Computed values

the In-Pb compound InPb (space group R-3m, No. 166) was studied in GGA-PBEsol, where its bulk modulus equals 40 GPa.

Within GGA-PBE, barium strontium titanium oxide (Ba2SrTi3O9) (space group P3m1, No. 156) is found to have a bulk modulus of 103 GPa.

Sc2GaN3 (space group P-3m1) was studied in GGA-PBE, where its bulk modulus equals 200 GPa.

ordered In0.5Ga0.5P (space group P-4m2, No. 115) was studied in SevenNet-l3i5 (machine-learned potential), where its bulk modulus equals 64 GPa.

Within PET-MAD-S 1.6 (machine-learned potential), ordered HgSe0.8Te0.2 (space group I-4m2, No. 119) is found to have a bulk modulus of 44 GPa.

tin monocarbide (space group Fm-3m, No. 225) was studied in GGA-PBE, where its bulk modulus equals 121 GPa.

Within r2SCAN meta-GGA, L12 Ir3Nb is found to have a bulk modulus of 339 GPa.

PbSi3C4 (space group Amm2) was studied in GGA-PBEsol, where its bulk modulus equals 182 GPa.

W2Nb2GeSi7 (space group Pm) was studied in MACE-MPA-0 (machine-learned potential), where its bulk modulus equals 229 GPa.

1T-ZrSe2 (space group P-3m1) was studied in rVV10, where its bulk modulus equals 35 GPa.

elemental ruthenium (space group Fm-3m, No. 225) was studied in MACE-MPA-0 (machine-learned potential), where its bulk modulus equals 322 GPa. When Ru (hcp, P63/mmc) is measured, the bulk modulus is 320.8 GPa.

Within SevenNet-0 (machine-learned potential), ZnSiSb2 (space group P3m1) is found to have a bulk modulus of 50 GPa.

Within PET-MAD-S 1.6 (machine-learned potential), tin mercury sulfide (SnHg2S3) (space group Immm, No. 71) is found to have a bulk modulus of 65 GPa.

CaMnCo10 (space group P6/mmm) was studied in PET-OMat-S (machine-learned potential), where its bulk modulus equals 132 GPa.

Within PET-MAD-S 1.6+D3(BJ) (machine-learned potential), scandium silver fluoride (ScAgF4) (space group R-3m, No. 166) is found to have a bulk modulus of 89 GPa.

Within PET-OMat-S (machine-learned potential), the Ni-Cu-Al compound NiCuAl2 (space group R3m, No. 160) is found to have a bulk modulus of 119 GPa.

zinc-blende GaN (space group F-43m) was studied in PET-OMAD-S (machine-learned potential), where its bulk modulus equals 179 GPa. As measured, GaN (hexagonal, P63mc) has a bulk modulus of 188 GPa.

Within PET-OMat-S (machine-learned potential), As2Si4Ta3 (space group C222, No. 21) is found to have a bulk modulus of 162 GPa.

TiMo2N3 (space group P-3m1) was studied in PET-OMat-S (machine-learned potential), where its bulk modulus equals 313 GPa.

Within GGA-PBEsol, Ga4SbAs3 (space group P-43m) (on the lattice of In4SbAs3) is found to have a bulk modulus of 19 GPa.

Within PET-OMat-S (machine-learned potential), strontium hafnium chromium oxide (Sr2HfCrO6) (space group P4/mmm, No. 123) is found to have a bulk modulus of 157 GPa.

GeSi4Sn (space group C222, No. 21) was studied in PET-MAD-S 1.6 (machine-learned potential), where its bulk modulus equals 75 GPa.

Within MACE-MPA-0 (machine-learned potential), vanadium aluminum oxide (VAlO3) (space group R32, No. 155) is found to have a bulk modulus of 210 GPa.

Within PET-OMat-S+D3(BJ) (machine-learned potential), BiI2SbSe2 (space group Pmn2_1, No. 31) is found to have a bulk modulus of 21 GPa.